DFT results

When a free-standing [110] nanowire (d = 0.44 nm) of AlMo$_{3}$ in #223 (7 atoms/cell, cell formula Al$_{2}$Mo$_{5}$) is calculated with RPBE on rescaled r2SCAN geometries (remark: functionals differ widely on its moments), the density of states at the Fermi level (broadened, with the Fermi level inside its gap) is 0.435 states/(eV atom).
When the band of the bend of OH bonded to two Hf (the highest in wavenumber of 4 such; one mode per cell) at the reacting site after the step O-H* + RuCp2 → O-Ru(C5H5)* + CpH on hydroxylated ($\bar{1}$11) surface of monoclinic HfO$_{2}$ with 2.3 terminal OH/nm² and 2.3 bridging OH/nm² (1.3 nm² surface cell) is calculated with rev-vdW-DF2 (remark: not checked against measurements; the product may have lower forms), the infrared intensity (per cell, field normal to the surface) is 0.2 km/mol.